Computed values

PtFe, (110) film, about 8 Å thick, with Ru for the outermost Fe
functional: DFT-LDA
work function: 5.56 eV

orthorhombic Ta₂O₅ (space group Cmmm), (010) surface, 13.1 Å thick film
functional: r2SCAN meta-GGA
mean distance to the nearest neighbour: 1.931 Å
distance between the film's outermost nuclei: 11.04 Å
shortest distance between two atoms: 1.882 Å

tetragonal Pd₅MgP (space group P4/mmm), neutral Mg antisite on the P site, 28-atom supercell
functional: DFT (PBEsol)
density of states within about 0.4 eV of the Fermi level: 0.479 states/eV per atom

rhombohedral SnMgO₃ (space group R32)
functional: MACE-MPA-0 (machine-learned potential)
volume: 11.6 Å³/atom

CuAu-I Al₀.₅Ga₀.₅As
functional: MACE-MPA-0 (machine-learned potential)
energy of mixing from AlAs and GaAs in the F-43m structure: -2.032 meV/atom

trigonal Si₆SnGe₅ (space group P31m)
functional: r2SCAN meta-GGA
Vickers hardness (empirical estimate): 8.792 GPa
longitudinal speed of sound in a polycrystal: 6.238 km/s
transverse speed of sound in a polycrystal: 3.791 km/s
elastic Debye temperature: 443.6 K

tetragonal WHfTe₈ (space group P422), (100) surface, 13.0 Å thick film
functional: PW91
remark: doubtful: it includes the strain energy of another functional's geometry
surface energy: 0.12 J/m2

hexagonal ordered Sn₀.₅Si₀.₅C (space group P6₃mc), neutral Cu interstitial defect, 32-atom supercell, referenced to the pure elements
functional: PET-OMat-S+D3(BJ) (machine-learned potential)
formation energy: 3.32 eV